Computed values

Calculations on GeSc₂Te₄ (Fmmm) with SevenNet-0 (machine-learned potential) yield an atomic volume of 29.0 A^3/atom.

Calculations on Ca₂FeSbO₆ (P2₁/m) (at 3 GPa) with SevenNet-l3i5 (machine-learned potential) (remark: not the ground state) yield an atomic volume of 11.9 A^3/atom.